Zn4In in Cmcm, (112) surface by DFT (r2SCAN) -> γ$_{surf}$ 0.5 J/m²
Ru$_{2}$Ge$_{3}$ in Pbcn, no. 60 by DFT (r2SCAN) -> E$_{f}$ -0.3 eV/atom
Zr$_{2}$Hg$_{4}$In$_{2}$N in P-3m1, no. 164 by r2SCAN+rVV10 -> theoretical density 11.00 g/cm3, signed distance to the hull of all other phases (positive above) 76 meV atom⁻¹, cohesive energy E$_{c}$ 3.30 eV/atom, density of states at the Fermi level 0.36 per eV per atom
ZnP2 in P42/ncm by r2SCAN+rVV10 -> E$_{f}$ -0.1 eV/atom [measured: ZnP2 (tetragonal, P41212): formation enthalpy = -101.7 kJ/mol (298 K)]
Li2BaGeTe4 in I-42m by the study of doping limits (r2SCAN, against HSE06's band edges) -> n-type doping limit below the conduction band minimum -0.26 eV
Y$_{3}$Zr$_{2}$Sn$_{2}$Ge(111) surface in Cmcm, no. 63 by DFT (r2SCAN) -> γ$_{surf}$ 1.5 J/m²
LiCu$_{3}$AlSbO$_{6}$(11-20) surface in P-6c2, no. 188 by DFT (r2SCAN) -> ionization energy 5.0 eV
YZr$_{3}$N$_{4}$(10-10) surface in P6$_{3}$/mmc, no. 194 by DFT (r2SCAN) -> E$_{vac}$ − E$_{F}$ 2.5 eV
Ag2W2O7 in Fd-3m by r2SCAN+U -> E$_{f}$ -1.5 eV/atom
MnFe$_{2}$B(011) surface in Pnma, no. 62 by DFT (r2SCAN) -> E$_{vac}$ − E$_{F}$ 3.9 eV
Cr$_{2}$Mn$_{2}$SiB$_{4}$(121) surface in Immm, no. 71 by DFT (r2SCAN) -> γ$_{surf}$ 2.2 J/m²
BeSiN$_{2}$ in Pmc2$_{1}$, no. 26 by r2SCAN, averaged at 300 K, over all directions -> direction-averaged hole mass 1.71 m0
CsLa$_{2}$Te$_{3}$(10-10) surface in P6$_{3}$/mmc, no. 194 by r2SCAN+rVV10 -> γ$_{surf}$ 0.6 J/m²
Nb$_{4}$CoGa in P4/nbm, no. 125 by DFT (r2SCAN) -> shear elastic modulus 86 GPa, modulus of elasticity 222 GPa
BaSrInTaO$_{6}$ in I-4, no. 82 by DFT (r2SCAN) -> magnetization M 0.0 μ_B/atom
FeNiBeSi in F-43m, no. 216 by DFT (r2SCAN) -> theoretical density 6.47 g/cm3, signed distance to the hull of all other phases (positive above) 11 meV atom⁻¹, cohesive energy E$_{c}$ 4.83 eV/atom, density of states at the Fermi level 0.32 per eV per atom
Ca$_{4}$(CN$_{2}$)N$_{2}$ in Pnma, no. 62 by the study of doping limits (r2SCAN+rVV10, against HSE06's band edges) -> p-type doping limit relative to the valence band maximum 0.57 eV, n-type doping limit below the conduction band minimum 0.34 eV, larger of the doping-limit offsets E$_{C}$ − E$_{lim}$(n) and E$_{lim}$(p) − E$_{V}$ 0.57 eV
InOCl in R3m, no. 160 by r2SCAN+rVV10 -> shear elastic modulus 25 GPa, modulus of elasticity 66 GPa
BaSc$_{4}$Ir$_{3}$Zn in P4/nmm, no. 129 by DFT (PBEsol) -> theoretical density 8.73 g/cm3, signed distance to the hull of all other phases (positive above) 65 meV atom⁻¹, density of states at the Fermi level 0.40 per eV per atom
KMoO$_{2}$ in R-3m, no. 166 by r2SCAN+U -> shear elastic modulus 57 GPa, modulus of elasticity 146 GPa
LaSc$_{2}$S$_{4}$(130) surface in Cmcm, no. 63 by DFT (r2SCAN) -> γ$_{surf}$ 0.6 J/m²
Li$_{3}$Cu$_{2}$Al$_{5}$S$_{10}$ in P2$_{1}$, no. 4 by a fit to the RPA's screening (on r2SCAN's bands) -> range-separation parameter 1.24 Å⁻¹
RbSr3N8 in P4/nmm by r2SCAN+rVV10 -> E$_{f}$ -0.6 eV/atom
LaRu$_{2}$Ge$_{2}$(001) surface in I4/mmm, no. 139 by DFT (PBEsol) -> E$_{vac}$ − E$_{F}$ 2.5 eV
Sc18Co8Ga4GeSi in P4/mmm by DFT (r2SCAN) -> mean atomic volume 18 Å3/atom
CaSc8SiS10 in P1 by DFT (r2SCAN) -> E$_{f}$ -2.1 eV/atom
Lu$_{2}$O$_{2}$Te in Amm2, no. 38 by DFT (r2SCAN) -> E$_{f}$ -3.1 eV/atom
Co12Pt17 in I-43m by DFT (r2SCAN) -> compression modulus 237 GPa
Ta6Au5C4 in P-3m1, (0001) surface by DFT (r2SCAN) (remark: on (0001), nearest to Au) -> activation barrier E$_{a}$ for dissociative adsorption of H$_{2}$O(g) calculated with the r2SCAN functional 1.31 eV, energy barrier for H$_{2}$O dissociation from the molecularly adsorbed state (r²SCAN) 1.62 eV, H$_{2}$O dissociation TS energy (r2SCAN) 1.31 eV
KBeSb in P4/nmm by r2SCAN+rVV10 -> E$_{f}$ -0.3 eV/atom
La2Au2Al in Immm by DFT (r2SCAN) -> E$_{f}$ -0.8 eV/atom
In$_{3}$GaN$_{4}$(010) surface in Cm, no. 8 by r2SCAN+rVV10 -> ionization energy 5.5 eV